Calculated properties

| Crystal | Space group | System | Theory | Remark | ²⁹Si isotropic hyperfine coupling constant [MHz] | b(²⁹Si) (A∥ = a + 2b) [MHz] |
|---|---|---|---|---|---|---|
| silicon-I | - | Cl interstitial complexed with a substitutional S atom, charge 0, spin 1/2, about Cs symmetry, nucleus: Si with 4 Si at 2.35 to 2.36 Å, 3.4 Å from the atom with the most spin | DD-PBE0 on HSE06 geometries | the isotropic part lacks core polarization | -29.8 | 1.17 |
| 4H-silicon carbide | P6$_3$mc | vacancy on the C sublattice complexed with a substitutional O impurity at the C site, 4H polytype, charge +1, spin 1/2, on the hexagonal site of C and the quasi-cubic site of C, about Cs symmetry, nucleus: Si with 3 C at 1.87 to 1.91 Å and 1 Si at 2.62 Å, with the most spin, mean of 2 alike | DD-PBE0 on HSE06 geometries | the isotropic part lacks core polarization | -210 | -29.0 |
| α-quartz silica | P3$_2$21 | O interstitial complexed with a substitutional As impurity at the Si site, charge 0, spin 1/2, about C1 symmetry, nucleus: Si with 4 O at 1.61 to 1.62 Å, 2.98 Å from the atom with the most spin | r2SCAN on HSE06 geometries | the isotropic part lacks core polarization | 7.02 | -0.55 |
| wurtzite ZnO | P63mc | Si on Zn's site next to a vacancy of Zn, charge +1, spin 1/2, about C1 symmetry, nucleus: Si with 4 O at 1.62 to 1.67 Å, part of the defect, 5.28 Å from the atom with the most spin | HSE06 | the isotropic part lacks core polarization | 0.09 | -0.10 |
| β-silicon nitride | - | substitutional S impurity at the N site, charge -2, spin 1/2, on the N site with 3 Si at a mean 1.74 Å, about C1 symmetry, nucleus: Si with 3 N at 1.77 to 1.85 Å and 1 Si at 2.44 Å, 3.03 Å from the atom with the most spin | HSE06 | this charge is never the stable one; the isotropic part lacks core polarization | -22.4 | -10.9 |
| zinc-blende SiGe | - | vacancy on the Si sublattice complexed with a substitutional B impurity at the Ge site, an ordered alloy, charge 0, spin 1/2, about Cs symmetry, nucleus: Si with 4 Ge at 2.39 to 2.43 Å, 5.95 Å from the atom with the most spin, mean of 2 alike | PBEsol on HSE06 geometries | the isotropic part lacks core polarization | -16.7 | -4.09 |
| Si$_2$N$_2$O (disilicon dinitride oxide) | Cmc2$_1$ | vacancy on the N sublattice complexed with a substitutional C impurity at the N site, charge -1, spin 1/2, about C1 symmetry, nucleus: Si with 1 O at 1.66 Å, 1 N at 1.75 Å and 1 C at 1.76 Å, 2.99 Å from the atom with the most spin | r2SCAN on HSE06 geometries | the isotropic part lacks core polarization | -269 | -17.4 |
| hafnon (hafnium silicate) | - | substitutional P impurity at the Si site, charge -2, spin 1/2, about C1 symmetry, nucleus: Si with 4 O at 1.66 to 1.75 Å and 1 P at 2.44 Å, 2.44 Å from the atom with the most spin | HSE06 | this charge is never the stable one; the isotropic part lacks core polarization | -47.3 | -5.07 |